DFT results

compound; symmetry; system; functional; remark; result
half-Heusler MgCuSb; -; -; DFT (PBEsol); -; formation energy per atom -0.29 eV per atom
MgCd2SeTe2; Imm2, orthorhombic; Al replacing Cd (Al_Cd) (next to 2 Se and 2 Te), site fraction 1/10; DFT (PBEsol); -; energy of substitution 0.73 eV
HgTl4S2; P-1, triclinic; -; DFT (r2SCAN); doubtful; effective mass of electrons 0.23 m_0
KCuH2; C2/m, monoclinic; (110) facet, 12.5 Å slab; HISS; -; calculated direct band gap 3.180 eV
MgCN2; Pnma, orthorhombic; (010) facet, 8.1 Å slab; DFT (PBEsol); -; electron affinity 1.81 eV
TiSiO4; F-43m, cubic; neutral Ti-on-Si antisite defect (Ti_Si), pure-element reservoirs, 24-atom supercell; r²SCAN+D3(BJ); -; energy of formation -0.04 eV
Ca5Sn2Sb; Fmmm, orthorhombic; Zn replacing Sn (Zn_Sn), site fraction 1/8; DFT (r2SCAN); -; DOS within ~0.4 eV of EF 0.391 states/eV per atom
Sr4MoAlO8; Cmmm, orthorhombic; -; BEEF-vdW; doubtful: differences from other cells or methods may come from unequal k-meshes, smearings or other settings; largest local spin magnetic moment μ_spin 0.783 μB